formula & symmetry & system & method & remark & result \\
\hline
α-Al2O3 & R-3c, No. 167 & substitutional N on the O site (N_O), total magnetic moment 0 μB for q = +1 and 1 μB for q = 0 & HISS & the spin is unsure; a lower electronic state was found; one vibration describes it poorly; such barriers missed their lab check, and real ones can be far lower & classical hole-capture energy barrier from the crossing of the configuration-coordinate curves, initial charge 0 0.10 eV \\
perovskite-phase KNbO3 & - & (111) thin film under 0% biaxial strain, SG Cm, pseudocubic a ≤ b ≤ c, monodomain at 0 K, strain held fixed & r2SCAN+rVV10 with PBEsol's Born charges and ε∞ & this method missed its lab check; functionals give different space groups; the cell is polar, so this may be a frozen ferroelectric's response & average static dielectric constant 43.1; static relative permittivity along the film normal 48.9; static κ along the a axis 50.4; ε_b(0) 39.4; static dielectric constant along c 39.4 \\
hydroxylated (0001) surface of wurtzite ZnO with 5.6 bridging OH groups per nm² & - & C atom (bonded to H, O and 2 C) of intact adsorbed iPrOH, surface coverage 0.92 nm⁻² & r2SCAN on r2SCAN+rVV10 geometries & the slab has an unscreened polarization field; at best metastable, as a reacted form is lower; a bond of the surface opens & ground-state q_Bader(C) 0.58 e; QTAIM charge of C in the presence of the core hole, including the hole's charge -0.56 e; extra electrons in the adsorbate's Bader volumes with the core hole relative to the ground state (overestimate of charge transfer) 0.15 \\
α-quartz SiO2 & - & Zr-Zr pair (Zr_Si–Zr_Si), charge +1, spin 1/2, about C1 symmetry, nucleus: Zr with 6 O at 1.90 to 2.83 Å, part of the defect, 2.17 Å from the atom with the most spin & DD-PBE0 on HSE06 geometries & - & quadrupole interaction constant eQV_zz/h for zirconium-91 -63.6 MHz; Voronoi atomic spin population ρ -0.020 electrons \\
Si–Si bond scission by HF2⁻ in water for the silicon model cluster Si(OH)3–SiF3 & - & 3 additional explicit H₂O, etchant at 1 mol L⁻¹, associative reaction path & ωB97M-V/SMD//B3LYP-D4 & this method missed its lab check & Gibbs free energy change from the separated reactants to the product complex at 25 °C -118.8 kJ mol⁻¹ \\
TaCl5 adsorbed on Si(111), with one Cl on each top Si atom & - & coverage 0.87 per nm², intact & RPBE-D3//r2SCAN+rVV10 & not checked against measurements & binding energy to the surface (negative if bound) -0.33 eV \\
monoclinic HfO2 & - & La-Cu pair (La_Hf–Cu_i), M_tot = 0 μ_B at q = 0, M_tot = 1 μ_B at q = -1, metastable state at q = 0 & r2SCAN & one charge is never the lowest (negative U); from an extrapolated curve; such barriers missed their lab check, and real ones can be far lower & classical thermal barrier for electron capture from the 1D configuration-coordinate model, starting charge state 0 0.14 eV; nonradiative electron capture barrier in the Marcus approximation, charge state 0 before capture 0.16 eV \\
bare Rh(111) & - & band of the symmetric Co-C stretch of CH bonded to two C and Co (one mode per cell) at the reacting site after the step CoCp(CO)2 → Co(C5H5)(CO)* + CO*, 1.0 nm² cell & PBEsol & the product may have lower forms & bond length averaged over the stretching bonds 2.046 Å \\
dissociation of BH2N(C(CH3)(NCH3))(CH3)* into Me-amd* and BH2* on Ru(10-11) & - & Me-amd: N,N'-dimethylacetamidinate & rev-vdW-DF2 & this method missed its lab check; a lower, chelated state may have been missed & reaction barrier measured from the adsorbed reactant 1.13 eV \\
Ti3AlC(001)/a-HfO2/Ti3AlC(001) stack & - & Al atom (bonded to 1 O at 1.85 Å and 6 Ti at 2.73 to 2.85 Å; bonded to the added O; 0.3 Å into the electrode from the electrode's outer plane) at interstitial O (1.2 Å outside the electrode's outer plane) in a stack & r2SCAN ΔSCF & atoms' shifts narrowly missed their lab check; one small model of the interface; includes a wider rearrangement of the stack; the stack's own moments are left out; the frozen core made Al's shifts 12% off in test molecules & Al 2p XPS chemical shift from the mean line of the electrode interior in the defect-free stack 0.09 eV \\
bixbyite In2O3 & Ia-3 & As on O's site, net spin 1 μB at charge +4 and 0 μB at charge +3 & HISS & it has rearranged away from the named sites; one charge is never the lowest (negative U); such barriers missed their lab check, and real ones can be far lower & nonradiative electron capture barrier in the Marcus approximation, charge state +4 before capture 0.07 eV \\
amorphous indium-zinc oxide (2:1 In:Zn) & - & O atom (of a hydroxyl; neighbours Zn at 2.05 Å (which has 5 O), In at 2.20 Å (6 O); H at 0.969 Å; 0.97 Å from the defect) at interstitial H (charge +1; as a hydroxyl; nearest metals Zn at 2.4 Å, In at 2.6 Å, In at 2.8 Å, In at 2.8 Å and In at 3.4 Å) & HSE06 on r2SCAN geometries & such values missed their lab check; a learned potential made the glass; includes a lasting rearrangement of the glass & ¹⁷O quadrupolar coupling constant C_Q -6.75 MHz; EFG asymmetry parameter η 0.69 \\